* InNi2SeS2 (space group Cc): r2SCAN meta-GGA 46 component of the elastic stiffness tensor in Voigt notation -11.2 GPa
* monoclinic W3Gd2O12: r2SCAN meta-GGA 44 component of the elastic stiffness tensor in Voigt notation 35.3 GPa, 55 component of the elastic stiffness tensor in Voigt notation 28.0 GPa, 66 component of the elastic stiffness tensor in Voigt notation 43.9 GPa, 15 component of the elastic stiffness tensor in Voigt notation -3.3 GPa, 25 component of the elastic stiffness tensor in Voigt notation -6.6 GPa, 35 component of the elastic stiffness tensor in Voigt notation 11.7 GPa
* Fe2BiBa3O9 (space group P-3m1): r2SCAN+U 11 component of the elastic stiffness tensor in Voigt notation 266 GPa, 12 component of the elastic stiffness tensor in Voigt notation 88.4 GPa, 13 component of the elastic stiffness tensor in Voigt notation 76.9 GPa, 33 component of the elastic stiffness tensor in Voigt notation 274 GPa, 44 component of the elastic stiffness tensor in Voigt notation 76.8 GPa, 14 component of the elastic stiffness tensor in Voigt notation 16.4 GPa
* Al3Zn2Mg2 (space group C2/m): r2SCAN meta-GGA 46 component of the elastic stiffness tensor in Voigt notation -1.5 GPa
* Sc6GeS5 (space group C2/m): r2SCAN meta-GGA 46 component of the elastic stiffness tensor in Voigt notation 25.0 GPa
* FeCo2F6 (space group P42/mnm): r2SCAN+U 11 component of the elastic stiffness tensor in Voigt notation 127 GPa, 12 component of the elastic stiffness tensor in Voigt notation 109 GPa, 13 component of the elastic stiffness tensor in Voigt notation 94.1 GPa, 33 component of the elastic stiffness tensor in Voigt notation 198 GPa, 44 component of the elastic stiffness tensor in Voigt notation 36.3 GPa, 66 component of the elastic stiffness tensor in Voigt notation 89.3 GPa
* C11H9F2NO3 (space group P21): r2SCAN+rVV10 46 component of the elastic stiffness tensor in Voigt notation -2.6 GPa
* Pd2Cu2Zn3 (space group C2/m): r2SCAN meta-GGA 11 component of the elastic stiffness tensor in Voigt notation 221 GPa, 12 component of the elastic stiffness tensor in Voigt notation 134 GPa, 13 component of the elastic stiffness tensor in Voigt notation 95.9 GPa, 22 component of the elastic stiffness tensor in Voigt notation 208 GPa, 23 component of the elastic stiffness tensor in Voigt notation 120 GPa, 33 component of the elastic stiffness tensor in Voigt notation 218 GPa
* Ba2In2Ge (space group C2/m): r2SCAN meta-GGA 44 component of the elastic stiffness tensor in Voigt notation 25.6 GPa, 55 component of the elastic stiffness tensor in Voigt notation 20.6 GPa, 66 component of the elastic stiffness tensor in Voigt notation 21.6 GPa, 15 component of the elastic stiffness tensor in Voigt notation -1.3 GPa, 25 component of the elastic stiffness tensor in Voigt notation 1.5 GPa, 35 component of the elastic stiffness tensor in Voigt notation -12.7 GPa
* Co4BP3 (space group Pm): r2SCAN meta-GGA 46 component of the elastic stiffness tensor in Voigt notation 7.2 GPa
* CaGe4O9 (space group C2): r2SCAN meta-GGA 11 component of the elastic stiffness tensor in Voigt notation 188 GPa, 12 component of the elastic stiffness tensor in Voigt notation 80.0 GPa, 13 component of the elastic stiffness tensor in Voigt notation 99.6 GPa, 22 component of the elastic stiffness tensor in Voigt notation 184 GPa, 23 component of the elastic stiffness tensor in Voigt notation 94.0 GPa, 33 component of the elastic stiffness tensor in Voigt notation 255 GPa
* Al2S3 (space group I41/amd): r2SCAN meta-GGA 11 component of the elastic stiffness tensor in Voigt notation 154 GPa, 12 component of the elastic stiffness tensor in Voigt notation 22.6 GPa, 13 component of the elastic stiffness tensor in Voigt notation 59.2 GPa, 33 component of the elastic stiffness tensor in Voigt notation 116 GPa, 44 component of the elastic stiffness tensor in Voigt notation 63.1 GPa, 66 component of the elastic stiffness tensor in Voigt notation 24.4 GPa